Formula, System, Theory, Remark, Result
"amorphous multicomponent oxide with In, Ga and Zn cations in a mole ratio of 4:2:3", "O atom (bonded to 2 In and 1 Zn; 3.08 Å from the defect) at interstitial H (charge -1; as H on metal; nearest metals In at 1.9 Å, Ga at 2.0 Å, Ga at 2.1 Å, Ga at 2.8 Å and Zn at 3.4 Å)", DFT-r2SCAN, such values missed their lab check; a learned potential made the glass; usually not the lowest form at this charge, C_Q(¹⁷O) 4.79 MHz; asymmetry η_Q of the quadrupole coupling tensor 0.67
reduced-density amorphous InGaZnO4 (ρ = 5.24 g cm⁻³), "O atom (bonded to 1 In, 1 Ga and 1 Zn; 3.47 Å from the defect) at an O vacancy holding two H (charge +2; as one H on metal and a hydroxyl; the missing O was bonded to 1 In, 1 Ga and 1 Zn; nearest metals Ga at 1.6 Å, Zn at 2.0 Å, Zn at 3.0 Å, In at 3.0 Å and In at 3.6 Å)", HSE06 on r2SCAN geometries, such values missed their lab check; a learned potential made the glass, C_Q(¹⁷O) 5.42 MHz
"amorphous multicomponent oxide with In, Ga and Zn cations in a mole ratio of 2:2:1", "O atom (bonded to 2 In and 1 Ga; 2.77 Å from the defect) at interstitial H (charge -1; as H on metal; nearest metals Zn at 1.7 Å, Ga at 1.7 Å, Ga at 3.1 Å, Ga at 3.4 Å and Zn at 3.5 Å)", HSE06 on r2SCAN geometries, such values missed their lab check; a learned potential made the glass; usually not the lowest form at this charge, C_Q(¹⁷O) 5.10 MHz
"amorphous multicomponent oxide with In, Ga and Zn cations in a mole ratio of 4:1:1", "O atom (bonded to 1 In, 1 Ga and 1 Zn at 1.84 to 2.15 Å), quenched structure 4, no defects", DFT-r2SCAN, such values missed their lab check; a learned potential made the glass, C_Q(¹⁷O) 6.25 MHz; asymmetry η_Q of the quadrupole coupling tensor 0.47
amorphous In-Ga-Zn oxide (In:Ga:Zn = 3:1:2), "O atom (bonded to 2 In and 2 Zn at 2.02 to 2.39 Å), defect-free, quenched sample 5", r2SCAN with semicore states, such values missed their lab check; a learned potential made the glass, C_Q(¹⁷O) 4.35 MHz
amorphous In-Ga-Zn oxide (In:Ga:Zn = 1:2:1), "O atom (bonded to 2 In and 1 Ga; 3.04 Å from the defect) at interstitial H (charge +1; as a hydroxyl; nearest metals Ga at 2.4 Å, In at 2.6 Å, In at 2.7 Å, In at 2.9 Å and In at 3.0 Å)", LAK on r2SCAN geometries, such values missed their lab check; a learned potential made the glass, C_Q(¹⁷O) 3.71 MHz
amorphous indium-zinc oxide (1:5 In:Zn), "O atom (bonded to 1 In and 2 Zn; 3.80 Å from the defect) at interstitial H (charge +1; as a hydroxyl; nearest metals Zn at 2.4 Å, Zn at 2.5 Å, Zn at 2.6 Å, Zn at 2.6 Å and Zn at 2.7 Å)", LAK on r2SCAN geometries, such values missed their lab check; a learned potential made the glass; includes a lasting rearrangement of the glass, C_Q(¹⁷O) 3.28 MHz
"amorphous multicomponent oxide with In, Ga and Zn cations in a mole ratio of 1:1:2", "O atom (bonded to 2 In, 1 Ga and 1 Zn; 3.72 Å from the defect) at interstitial H (charge +1; as a hydroxyl; nearest metals Zn at 2.3 Å, In at 2.5 Å, Zn at 2.6 Å, In at 2.7 Å and Zn at 3.2 Å)", DFT-r2SCAN, such values missed their lab check; a learned potential made the glass, C_Q(¹⁷O) 2.83 MHz; asymmetry η_Q of the quadrupole coupling tensor 0.51
amorphous In-Ga-Zn oxide (In:Ga:Zn = 1:3:2), "O atom (neighbours Ga at 1.84 Å (which has 4 O), Ga at 1.92 Å (3 O), In at 2.14 Å (5 O); 3.29 Å from the defect) at an O vacancy holding one H (charge -1; as H on metal; the missing O was bonded to 3 Ga; nearest metals Ga at 1.6 Å, Ga at 1.8 Å, Ga at 2.1 Å, Ga at 3.4 Å and Ga at 3.6 Å)", LAK on r2SCAN geometries, "such values missed their lab check; a learned potential made the glass; metals trap two of the electrons, and in HSE06 such forms are almost never as stable as charge +1", C_Q(¹⁷O) 3.70 MHz; asymmetry η_Q of the quadrupole coupling tensor 0.49
amorphous In2O3, "O atom (bonded to 4 In; to 3 In without the defect; 2.72 Å from the defect) at an O vacancy holding one H (charge -1; as H on metal; the missing O was bonded to 3 In; nearest metals In at 1.4 Å, In at 1.9 Å, In at 2.3 Å, In at 3.1 Å and In at 3.8 Å)", LAK on r2SCAN geometries, "such values missed their lab check; a learned potential made the glass; metals trap two of the electrons, and in HSE06 such forms are almost never as stable as charge +1", C_Q(¹⁷O) 3.49 MHz
"amorphous multicomponent oxide with In, Ga and Zn cations in a mole ratio of 2:1:1", "O atom (bonded to 2 In and 2 Zn; 2.86 Å from the defect) at an O vacancy holding one H (charge -1; as H on metal; the missing O was bonded to 1 In, 1 Ga and 2 Zn; nearest metals In at 1.8 Å, Zn at 2.0 Å, Zn at 2.3 Å, Ga at 2.7 Å and Ga at 3.5 Å)", LAK on r2SCAN geometries, "such values missed their lab check; a learned potential made the glass; it may ionize in a larger cell; metals trap two of the electrons, and in HSE06 such forms are almost never as stable as charge +1", C_Q(¹⁷O) 2.25 MHz
amorphous indium-gallium oxide (2:1 In:Ga), "O atom (bonded to 2 In and 2 Ga; to 1 In and 2 Ga without the defect; 2.56 Å from the defect) at an O vacancy holding one H (charge +1; as H on metal; the missing O was bonded to 2 In and 1 Ga; nearest metals In at 2.0 Å, In at 2.1 Å, Ga at 2.8 Å, In at 3.1 Å and Ga at 3.2 Å)", LAK on r2SCAN geometries, such values missed their lab check; a learned potential made the glass; includes a lasting rearrangement of the glass, C_Q(¹⁷O) 4.42 MHz
"amorphous multicomponent oxide with In, Ga and Zn cations in a mole ratio of 5:1:3", "O atom (bonded to 3 In; 3.87 Å from the defect) at an O vacancy holding two H (charge 0; as two H on metals; the missing O was bonded to 3 In and 1 Zn; nearest metals In at 2.0 Å, In at 2.5 Å, Zn at 2.5 Å, In at 2.7 Å and In at 2.8 Å)", LAK on r2SCAN geometries, such values missed their lab check; a learned potential made the glass; includes a lasting rearrangement of the glass, C_Q(¹⁷O) 3.63 MHz
amorphous indium-gallium oxide (1:1 In:Ga), "O atom (bonded to 1 In and 2 Ga; 3.57 Å from the defect) at interstitial H (charge -1; as H on metal; nearest metals Ga at 1.7 Å, In at 2.0 Å, Ga at 2.7 Å, In at 3.3 Å and In at 3.3 Å)", DFT-r2SCAN, such values missed their lab check; a learned potential made the glass; usually not the lowest form at this charge, C_Q(¹⁷O) 6.07 MHz; asymmetry η_Q of the quadrupole coupling tensor 0.35
amorphous indium-zinc oxide (1:2 In:Zn), "O atom (bonded to 1 In and 3 Zn; 3.92 Å from the defect) at interstitial H (charge +1; as a hydroxyl; nearest metals Zn at 2.4 Å, Zn at 2.6 Å, Zn at 2.6 Å, Zn at 2.6 Å and Zn at 2.7 Å)", LAK on r2SCAN geometries, such values missed their lab check; a learned potential made the glass; the structure isn't a minimum in HSE06, C_Q(¹⁷O) 2.88 MHz
amorphous Ga-Zn oxide (Ga:Zn = 1:2), "O atom (bonded to 2 Ga and 2 Zn at 1.83 to 2.13 Å), defect-free, quenched sample 1", LAK on r2SCAN geometries, such values missed their lab check; a learned potential made the glass, C_Q(¹⁷O) -2.48 MHz
amorphous indium-zinc oxide (1:1 In:Zn), "O atom (bonded to 2 In and 1 Zn; 3.19 Å from the defect) at interstitial H (charge -1; as a hydroxyl; nearest metals Zn at 2.5 Å, In at 2.6 Å, In at 2.7 Å, Zn at 2.8 Å and In at 2.8 Å)", DFT-r2SCAN, "such values missed their lab check; a learned potential made the glass; it may ionize in a larger cell; metals trap two of the electrons, and in HSE06 such forms are almost never as stable as charge +1; includes a lasting rearrangement of the glass", C_Q(¹⁷O) 3.69 MHz; asymmetry η_Q of the quadrupole coupling tensor 0.55
"amorphous multicomponent oxide with In, Ga and Zn cations in a mole ratio of 3:1:1", "O atom (bonded to 3 In and 1 Ga; to 2 In and 1 Ga without the defect; 2.85 Å from the defect) at an O vacancy (charge 0; the missing O was bonded to 3 In and 1 Ga; nearest metals In at 2.1 Å, In at 2.1 Å, Ga at 2.2 Å, In at 2.4 Å and In at 2.6 Å)", DFT-r2SCAN, such values missed their lab check; a learned potential made the glass; it may ionize in a larger cell, C_Q(¹⁷O) 1.93 MHz; asymmetry η_Q of the quadrupole coupling tensor 0.15